Computed values

Task: estimate the r²SCAN-L result for rhombohedral I6PbPd [R-3m, #166] (+1.5% equibiaxial strain in (0001), other strain components zero).
Answer: strain energy 0.927 meV atom⁻¹ and mean biaxial stress (tension positive) 0.263 GPa

Q: What does PET-OMAD-S (machine-learned potential) give for NiAs-type IrSn [P63/mmc, #194] (under biaxial strain of -1.5% in the (11-20) plane)?
A: The strain energy is 4.775 meV atom⁻¹ and the mean biaxial stress (tension positive) is -2.809 GPa.